{"compound": "ferroelectric orthorhombic hafnium oxide", "system": "nearest-neighbor H_{i}–N_{O} pair, charge +1, spin 1/2, on the O site with 3 Hf at a mean 2.10 Å, about C1 symmetry, nucleus: O with 3 Hf at 2.05 to 2.14 Å, 2.88 Å from the atom with the most spin", "method": "DD-PBE0 on HSE06 geometries", "remark": "this charge is never the stable one; the electron may be partly the host's own", "¹⁷O isotropic hyperfine coupling constant [MHz]": -3.31, "A_dip(¹⁷O) (A∥ = A_iso + 2A_dip) [MHz]": -4.30, "nuclear quadrupole coupling constant of ¹⁷O [MHz]": 1.33, "Voronoi spin population of the atom [electrons]": 0.025}
{"compound": "α-alumina", "space_group": "R-3c, No. 167", "system": "nearest-neighbor Si_{Al}–Mg_{Al} pair, charge -1, spin 1/2, about C1 symmetry, nucleus: O with 1 Si at 1.73 Å and 3 Al at 1.89 to 2.09 Å, 1.73 Å from the atom with the most spin", "method": "PBEsol on HSE06 geometries", "remark": "this charge is never the stable one", "¹⁷O isotropic hyperfine coupling constant [MHz]": -97.4, "A_dip(¹⁷O) (A∥ = A_iso + 2A_dip) [MHz]": -6.50, "Voronoi spin population of the atom [electrons]": 0.048}